DFT results

MGGAC gives C3 Cr1 Ta1 W2 (space group R3m, no. 160) a computed band gap of 0.00 eV.
PBEsol gives Cu1 Ge6 Y2 (space group Amm2, no. 38) (uniaxial [010] strain of +1%) a computed band gap of 0.00 eV.
B3PW91 predicts that CsCu2P (space group I41/amd) (at 2 GPa) has a computed band gap of 1.98 eV.
PBEsol gives Ba1 Fe4 O7 (space group P6_3/m, no. 176) (uniaxial [1-100] strain of +0.75%) (remark: not the ground state) a computed band gap of 0.00 eV.
r²SCAN gives Fe6 Pd1 Pt1 (space group Fm-3m, no. 225) a computed band gap of 0.00 eV.
r2SCAN+SOC predicts that Cu3 In8 Ir1 (space group Pm-3m, no. 221) has a computed band gap of 0.00 eV.
HSE06 predicts that Ag4 Ga1 In1 (space group Cmcm, no. 63) (biaxially strained by -1.5% in the (100) plane, cell otherwise fixed) has a computed band gap of 0.00 eV.
rev-vdW-DF2 predicts that HfZr2S2Te4 (space group Cm) has a computed band gap of 0.00 eV.
MN12-SX gives Be3 Hg3 Se1 Te5 (space group P3m1, no. 156) a computed band gap of 0.40 eV.
HISS predicts that Lu3 S4 (space group I-43d, no. 220) has a computed band gap of 0.00 eV.
HSE06 gives Al1 Ga1 O7 Zn4 (space group P6_3/mmc, no. 194) (under biaxial strain of -1.5% in the (0001) plane) a computed band gap of 2.99 eV.
MS-B86bl predicts that Cd3 Hf1 Rh8 (space group P3m1, no. 156) has a computed band gap of 0.00 eV.
HSE06 predicts that Sc1 Se4 Tl2 Y1 (space group P2/m, no. 10) has a computed band gap of 1.31 eV.
HSE06 predicts that I1 O6 Sr1 Tl1 (space group P312, no. 149) (-3% axial strain along [1-100] at fixed cross-section) has a computed band gap of 3.58 eV.
r²SCAN predicts that Co3 Cu1 (space group Pmmn, no. 59) has a computed band gap of 0.00 eV.
HSE06 gives Co4 Ga1 (space group I4/m, no. 87) (spin polarisation off) a computed band gap of 0.00 eV.
HSE06 gives K2NiF4-type Ca2GeO4 (space group I4/mmm, no. 139) (uniaxial [110] strain of +1%) a computed band gap of 5.04 eV.
DD-r2SCANH gives Br2 Cl4 K2 Mn1 (space group I4/mmm, no. 139) a computed band gap of 1.89 eV.
HSE06 predicts that Cd1 Mg2 Se4 Sn1 (space group C2/m, no. 12) (under biaxial strain of +0.75% in the (010) plane) has a computed band gap of 0.79 eV.
B1WC gives H6 Mg2 Ru1 (space group Fm-3m, no. 225) (uniaxial [111] strain of +2%) a computed band gap of 4.36 eV.
PBEsol gives Cu1 Pd1 Sn1 (space group P4/nmm, no. 129) a computed band gap of 0.00 eV.
r2SCAN+rVV10 predicts that Hf2 Mo1 Se3 Te3 (space group P3m1, no. 156) has a computed band gap of 0.00 eV.
GW (G0W0 from r2SCAN) gives Ag2 Hg1 S1 Sn1 Te3 (space group Cm, no. 8) (under biaxial strain of -1.6% in the (010) plane) (remark: doubtful) a computed band gap of 0.25 eV.
SCAN+rVV10 gives Al1 Ca2 Ir2 (space group Immm, no. 71) (uniaxial [001] strain of +1.5%) a computed band gap of 0.00 eV.